DFT results

O at the Σ19 (331)[1-10] symmetric tilt grain boundary in fcc Cu, one solute atom per 1.11 nm²; r2SCAN (remark: only its sign was checked against measurements); Rice-Wang change in the work of separation per solute atom (negative if embrittling) (solute at its most stable site on either fracture surface) -1.11 eV; change in the work of separation per area (solute at its most stable site on either fracture surface) -0.16 J/m²
MnP-type NiSi with Cl substituted on Si sites at the (101) twin boundary, one solute atom per 1.01 nm²; PBEsol (remark: not checked against measurements; the fracture surfaces are metastable); Rice-Wang change in the work of separation per solute atom (negative if embrittling) (solute at its most stable site on either fracture surface) -3.24 eV
Si at the Σ5 symmetric tilt grain boundary with [001] tilt axis and (310) GB plane in bcc W, one solute atom per 0.79 nm²; r2SCAN (remark: only its sign was checked against measurements); Rice-Wang change in the work of separation per solute atom (negative if embrittling) (solute at its most stable site on either fracture surface) -1.63 eV; change in the work of separation per area (solute at its most stable site on either fracture surface) -0.33 J/m²
interstitial H at the (211) twin boundary in θ-CuAl2, one solute atom per 0.74 nm²; RPBE (remark: not checked against measurements); Rice-Wang change in the work of separation per solute atom (negative if embrittling) (solute left where the cleavage finds it) -0.30 eV
O at the coincidence interface between Ir(111) and bcc Ta(110), one solute atom per 0.77 nm², matched at 6:5 surface cells, rotated by 19.5°, Ta strained by 0.8% and -1.3%; r2SCAN (remark: this method missed its lab check; an idealized interface, with no sites tried inside the Ta; the conductor would break within itself first); Rice-Wang change in the work of separation per solute atom (negative if embrittling) (solute on the Ir fracture surface) 1.80 eV; change in the work of separation per area (solute on the Ir fracture surface) 0.38 J/m²
Al-for-W substitution at the (103)[010] symmetric tilt grain boundary in WSi2 with the C11b structure, one solute atom per 1.00 nm²; RPBE (remark: not checked against measurements); Rice-Wang change in the work of separation per solute atom (negative if embrittling) (solute at its most stable site on either fracture surface) -2.26 eV
Al3Sc(111)/Ru(0001) coincidence interface containing interstitial oxygen, one solute atom per 0.87 nm², matched at 3:13 surface cells, rotated by 16.1°, Ru strained by 2.7% and 2.7%; r2SCAN (remark: this method missed its lab check; an idealized interface, with no sites tried inside the Ru; the conductor would break within itself first); Rice-Wang change in the work of separation per solute atom (negative if embrittling) (solute on the Al3Sc fracture surface) -1.13 eV; change in the work of separation per area (solute on the Al3Sc fracture surface) -0.21 J/m²
interstitial N at the coincidence interface of NiAl(110) with bcc Ta(110), one solute atom per 0.70 nm², matched at 2:3 surface cells, rotated by 0°, Ta strained by 0.1% and 0.1%; PBEsol (remark: the same calculation in r2SCAN missed its lab check; an idealized interface, with no sites tried inside the Ta; the conductor would break within itself first); Rice-Wang change in the work of separation per solute atom (negative if embrittling) (solute on the Ta fracture surface) -0.44 eV
Ta at the coincidence interface of Ru(0001) with TiN(001), one solute atom per 1.01 nm², matched at 16:11 surface cells, rotated by 4.3°, TiN strained by 3.1% and -0.2%; PBEsol (remark: the same calculation in r2SCAN missed its lab check; an idealized interface, with no sites tried inside the TiN); Rice-Wang change in the work of separation per solute atom (negative if embrittling) (solute on the TiN fracture surface) 5.17 eV
Ga at the coincidence boundary between Cu (111) and Ru (0001), one solute atom per 0.72 nm², matched at 13:12 surface cells, rotated by 16.1°, Ru strained by -2.7% and -2.7%; RPBE (remark: the same calculation in r2SCAN missed its lab check; an idealized interface, with no sites tried inside the Ru; the conductor would break within itself first); Rice-Wang change in the work of separation per solute atom (negative if embrittling) (solute on the Cu fracture surface) -0.06 eV
W-doped Ir Σ5 (210)[001] symmetric tilt grain boundary (fcc), one solute atom per 0.83 nm²; r2SCAN (remark: only its sign was checked against measurements; the fracture surfaces are metastable); Rice-Wang change in the work of separation per solute atom (negative if embrittling) (solute at its most stable site on either fracture surface) -0.12 eV; change in the work of separation per area (solute at its most stable site on either fracture surface) -0.02 J/m²
interstitial C at the coincidence interface of Al-terminated θ-CuAl2(001) with Ti(0001), one solute atom per 1.08 nm², matched at 3:15 surface cells, rotated by 15°, Ti strained by 0.1% and -3.6%; r2SCAN (remark: this method missed its lab check; an idealized interface, with no sites tried inside the Ti; the partner has distorted; the host has moments that may be an artifact; the interface was relaxed in a higher electronic state; the conductor would break within itself first); Rice-Wang change in the work of separation per solute atom (negative if embrittling) (solute on the CuAl2 fracture surface) 2.33 eV; change in the work of separation per area (solute on the CuAl2 fracture surface) 0.35 J/m²
interstitial F atom at the Σ5 (310)[001] symmetric tilt boundary of fluorite-structured CoSi2, one solute atom per 0.89 nm²; r2SCAN (remark: not checked against measurements; the fracture surfaces are metastable; the host has moments that may be an artifact); Rice-Wang change in the work of separation per solute atom (negative if embrittling) (solute at its most stable site on either fracture surface) -2.28 eV; change in the work of separation per area (solute at its most stable site on either fracture surface) -0.41 J/m²; free-surface segregation energy from an interstitial site in bulk CoSi2 (negative if bound) (solute at its most stable site on either fracture surface) -4.97 eV
Bi at the coincidence interface of Cu(111) with Ta-terminated WC-type TaN(0001), one solute atom per 0.66 nm², matched at 4:3 surface cells, rotated by 30°, TaN strained by -0.6% and -0.6%; r2SCAN (remark: this method missed its lab check; an idealized interface, with no sites tried inside the TaN; the host has moments that may be an artifact; the conductor would break within itself first); Rice-Wang change in the work of separation per solute atom (negative if embrittling) (solute on the Cu fracture surface) -2.64 eV; change in the work of separation per area (solute on the Cu fracture surface) -0.64 J/m²
zinc at the Σ19 (116)[1-10] symmetric tilt boundary of body-centered cubic Mo, one solute atom per 0.61 nm²; RPBE (remark: only its sign in r2SCAN was checked against measurements); Rice-Wang change in the work of separation per solute atom (negative if embrittling) (solute left where the cleavage finds it) -0.88 eV
N solute at the Ru(0001)∥BLG coincidence-lattice interface, one solute atom per 0.82 nm², matched at 13:16 surface cells, rotated by 13.9°, graphene strained by -1% and -1%; r²SCAN+rVV10 (remark: the same calculation in r2SCAN missed its lab check; an idealized interface, with no sites tried inside the graphene; may not be fully relaxed); Rice-Wang change in the work of separation per solute atom (negative if embrittling) (solute on the Ru fracture surface) -1.30 eV; change in the work of separation per area (solute on the Ru fracture surface) -0.25 J/m²